DFT results

1. α-Al<sub>2</sub>O<sub>3</sub> (R-3c, no. 167), Li<sub>i</sub> defect, at the lowest point of the migration energy curve: DFT-r2SCAN (remark: a rival form or path lies close; not checked against measurements) relaxation volume of the defect with charge +1, electron chemical potential at the VBM 4.2 Å3, relaxation volume at charge +1, Fermi level at the bottom of the conduction band 12.1 Å3
2. Si-I, V<sub>Si</sub> defect, global-minimum configuration found for each charge state: DD-r2SCAN (remark: the spin is unsure) relaxation volume of the defect with charge 0 -21.1 Å3, minimum dE_f/dε over defect orientations for biaxial tensile strain in the (001) plane, charge state 0 46 meV/%, largest (most positive or least negative) strain derivative of the formation energy among defect orientations, (001) biaxial tension, q = 0 402 meV/%, minimum ∂E<sub>form</sub>/∂ε over orientations, uniaxial tension along [110] with lateral relaxation, charge state 0 22 meV/%, strain sensitivity of the defect formation energy under [110] uniaxial tensile stress, signed maximum over orientations (q = 0) 188 meV/%
3. MnP-type NiSi (Pnma), Si on Ni's site: DFT-PBEsol (remark: not checked against measurements) trace of the relaxation volume tensor 5.1 Å3, slope of the defect formation energy versus biaxial strain in the (001) plane (tensile positive) -116 meV/%, strain derivative of the defect formation energy under uniaxial tension along [100] 23 meV/%
4. RhAl (Pm-3m), off-center O on Al's site: DFT-r2SCAN relaxation volume V<sub>rel</sub> calculated with a supercell of 216 lattice sites 2.0 Å3, shortest defect–Al distance 1.75 angstrom, Δr(O), displacement of the defect atom from the site centre 1.37 angstrom, Bader net charge of the oxygen atom forming the defect -1.29 e
5. RuAl (Pm-3m, no. 221), Pd<sub>Ru</sub> defect: DFT-r2SCAN relaxation volume V<sub>rel</sub> calculated with a supercell of 216 lattice sites 1.0 Å3, shortest defect–Al distance 2.63 angstrom, Bader net charge of the palladium atom forming the defect -1.57 e
6. monoclinic HfO2 (P21/c), Cu on Hf's site, in its lowest form at each charge: DFT-r2SCAN (remark: the spin is unsure; not checked against measurements) relaxation volume of the defect with charge -1, electron chemical potential at the VBM -1.2 Å3, relaxation volume at charge -1, Fermi level at the bottom of the conduction band -2.0 Å3
7. beta-Ga2O3 (C2/m), Al on Ga's site next to interstitial O, in its lowest form at each charge: DFT-HSE06 (remark: not checked against measurements) relaxation volume of the defect with charge -2, electron chemical potential at the VBM 6.1 Å3, relaxation volume at charge -2, Fermi level at the bottom of the conduction band -8.7 Å3, slope of defect formation energy vs. (001) biaxial tensile strain, charge state -2, Fermi level at VBM -32 meV/%, formation energy strain slope, uniaxial tension ∥ [100], q = -2, E<sub>F</sub> − E<sub>VBM</sub> = 0 115 meV/%
8. Rh<sub>2</sub>Si (Pnma, no. 62), Si<sub>Rh</sub> defect, Rh 4c site with nearest-neighbor Si at 2.47 Å: DFT-r2SCAN relaxation volume V<sub>rel</sub> calculated with a supercell of 192 lattice sites 1.6 Å3, shortest defect–Rh distance 2.49 angstrom, Δr(Si), displacement of the defect atom from the site centre 0.48 angstrom, Bader net charge of the silicon atom forming the defect 0.80 e
9. baddeleyite (ZrO<sub>2</sub>), O<sub>i</sub>-O<sub>i</sub> associate, global-minimum configuration found for each charge state: DFT-HSE06 (remark: not checked against measurements) relaxation volume of the defect with charge +2, electron chemical potential at the VBM 8.6 Å3, relaxation volume at charge +2, Fermi level at the bottom of the conduction band 7.5 Å3, slope of defect formation energy vs. (001) biaxial tensile strain, charge state +2, Fermi level at VBM -65 meV/%, formation energy strain slope, uniaxial tension ∥ [100], q = +2, E<sub>F</sub> − E<sub>VBM</sub> = 0 0 meV/%
10. Al<sub>3</sub>Ta (I4/mmm, no. 139), O<sub>i</sub> defect, D0₂₂ phase: DFT-r2SCAN (remark: another form has nearly the same energy) relaxation volume V<sub>rel</sub> calculated with a supercell of 256 lattice sites 7.2 Å3, shortest defect–Al distance 1.99 angstrom, Bader net charge of the oxygen atom forming the defect -1.93 e
11. β-Si<sub>3</sub>N<sub>4</sub>, Ti<sub>Si</sub> defect, global-minimum configuration found for each charge state: DD-r2SCAN (remark: not checked against measurements) relaxation volume of the defect with charge 0 7.0 Å3, dE_f/dε for biaxial strain in the (001) plane, tension positive, q = 0 -146 meV/%, minimum ∂E<sub>form</sub>/∂ε over orientations, uniaxial tension along [100] with lateral relaxation, charge state 0 -72 meV/%, strain sensitivity of the defect formation energy under [100] uniaxial tensile stress, signed maximum over orientations (q = 0) -23 meV/%
12. 4H-SiC (P6<sub>3</sub>mc, no. 186), S<sub>C</sub> defect, global-minimum configuration found for each charge state: DFT-HSE06 (remark: not checked against measurements) relaxation volume of the defect with charge 0 11.1 Å3, dE_f/dε for biaxial strain in the (001) plane, tension positive, q = 0 -315 meV/%, minimum ∂E<sub>form</sub>/∂ε over orientations, uniaxial tension along [100] with lateral relaxation, charge state 0 -139 meV/%, strain sensitivity of the defect formation energy under [100] uniaxial tensile stress, signed maximum over orientations (q = 0) -96 meV/%